crystal	space group	system	method	remark	result
Hf2C	R-3m	(10-17) surface	DFT (r2SCAN)	-	surface energy 2.1 J m⁻²
lanthanum heptatantalate	P-6c2, no. 188	-	DFT (r2SCAN)	-	shear modulus μ 36 GPa; Young modulus 103 GPa
Na$_{23}$Sb$_{7}$S$_{32}$	C2, no. 5	(001) slab	DFT (r2SCAN)	perhaps lowered by a distortion	surface energy 0.5 J m⁻²
YFe11Si	Pmma	-	DFT (r2SCAN)	the magnetic order is undecided	largest site-resolved magnetic moment 2.82 μB; magnetisation μ$_{0M}$ 1.93 T; absolute spin polarisation at the Fermi level 53 %; energetic preference for ferromagnetism over the lowest-lying alternative ordering 0.0 meV per magnetic atom
PdNiTe	P2$_{1}$/m, no. 11	-	r2SCAN+rVV10	-	formation energy per atom -0.2 eV per atom
ZrBeN$_{2}$	P3m1, no. 156	-	DFT (r2SCAN)	-	formation energy per atom -1.4 eV per atom
Zr6Co16Ge7	Fm-3m	-	DFT (r2SCAN)	-	formation energy per atom -0.4 eV per atom
TcSn$_{2}$La$_{12}$BaO$_{24}$	R-3, no. 148	-	DFT (r2SCAN)	-	cell volume per atom 17 Å3/atom